With DFT-r2SCAN, we obtain for Mg2ScRuO6 (P1) a formation energy of -2.5 eV per atom.

With r²SCAN+rVV10, we obtain for KLiNiSe2 (I-4m2) a formation energy of -0.9 eV per atom.

With DFT-r2SCAN, we obtain for CuRb3F5 (I4/mcm, #140) a formation energy of -2.5 eV per atom.

With LAK, we obtain for Zn2Li5P3 (P3m1, #156) a formation energy of -0.7 eV per atom.

With DFT-r2SCAN, we obtain for epsilon-FeSi (P213) (no spin) a formation energy of -0.3 eV per atom. In the lab, FeSi (P213) shows a formation enthalpy of -80.3 kJ/mol (298 K).

Calculations on Lu3TmC2O2 (R-3m, #166) with DFT-r2SCAN yield a formation energy of -2.0 eV per atom.

Calculations on AlNiB (Pnma, #62) with DFT-PBE yield a formation energy of -0.3 eV per atom.

Calculations on V2HgO6 (C2/m, #12) with DFT-PBE yield a formation energy of -1.9 eV per atom.

With DFT-r2SCAN, we obtain for Li4SeO5 (I4, #79) a formation energy of -1.7 eV per atom.

Calculations on IrCuO4 (Cmmm, #65) with DFT-r2SCAN yield a formation energy of -0.7 eV per atom.

With DFT-r2SCAN, we obtain for MgI2O7 (C2, #5) a formation energy of -0.8 eV per atom.

Calculations on Mn2K7O6I3 (P-6, #174) with DFT-r2SCAN yield a formation energy of -1.8 eV per atom.